Formula  Symmetry  Case  Method  Remark  Result  experimental value
zinc-blende InP  F-43m  Cr on In's site, net spin 3 μB at charge 0 and 4 μB at charge -1  DFT-HSE06  -  (0/-) acceptor level above the valence band 0.79 eV; (0/-) acceptor level below the conduction band 0.56 eV  InP (F-43m): defect level above the valence band = 0.96 eV (for Cr, deep acceptor), defect level below the conduction band = 0.39 eV (for Cr, acceptor, substitutional, temperature-dependent resistivity)
prereaction complex for gas-phase formation of Al(OH)3 and HF from Al(OH)2F and H2O by protonolysis  -  singlet spin state  r2SCAN-D4//ωB97X-D3(BJ)  not checked against measurements  ΔH(298 K) relative to separated reactants -102.8 kJ mol⁻¹  -
HI adsorbate on Rh(111) predosed with 1.3 hfac per square nanometre  -  1.57 nm² cell, hfac: hexafluoroacetylacetonate  optB88-vdW//rev-vdW-DF2  the same calculation in rev-vdW-DF2 missed its lab check on clean surfaces  adsorbate binding energy (negative = attractive) -1.04 eV  -
amorphous Si2N2O with surface densities of 1.7 NH2, 3.4 OH and 3.4 NH per nm²  -  Cl atom (bonded to Hf; one of 4 alike) of intact adsorbed HfCl4, coverage 0.85 × 10¹⁴ cm⁻²  HSE06 ΔSCF on r2SCAN+rVV10 geometries  not checked against measurements; one small patch, and a learned potential made the glass; the surface is metastable, as it has a lower form  chemical shift ΔEb of the chlorine 2p3/2 binding energy relative to chlorine bonded to hafnium in HfCl4 vapour -2.51 eV  -
the reaction CCHNH2* → CCHNH* + H* on Co/Si-terminated CoSi2(110)  -  -  r2SCAN+rVV10//rev-vdW-DF2  the same calculation in rev-vdW-DF2 missed its lab check  transition-state energy relative to the adsorbed reactant 0.99 eV  -
Ge  Fd-3m, no. 227  cleavage along the (111) plane, cut across the 2.46 Å interlayer gap  DFT-r2SCAN  on a k-mesh that may miss the band edges  calculated bandgap at a rigid opening displacement of 1.4 Å 0.00 eV; calculated bandgap at a rigid opening displacement of 1.9 Å 0.00 eV; calculated bandgap at a rigid opening displacement of 2.6 Å 0.00 eV; calculated bandgap at a rigid opening displacement of 3.6 Å 0.00 eV  -
Ir(C2H4)2Cp adsorbed on Ir(100)  -  -  RPBE//rev-vdW-DF2  the same calculation in rev-vdW-DF2 missed its lab check  formation energy (against Ir(C2H4)2Cp(g)) 0.09 eV; ΔEf (vs. Ir(s), CH4(g), H2(g)) 11.77 eV  -
Si out-diffusion at the Pt(111) surface  -  areal density 2.1 Si atoms/nm², from the strongest binding site no more than 2.15 Å below the surface to the strongest one on it  RPBE + harmonic transition-state theory on rescaled rev-vdW-DF2 geometries and vibrations  not checked against measurements; metastable, as a structure with a displaced host atom lies lower; a lower route may have been missed; a lower minimum on the inner side makes the barrier from there higher; the saddle leads to a state with a displaced host atom  log₁₀(k/s⁻¹) at 200 °C 7.0; log₁₀(k/s⁻¹) at 300 °C 8.1; log₁₀(k/s⁻¹) at 400 °C 8.8  -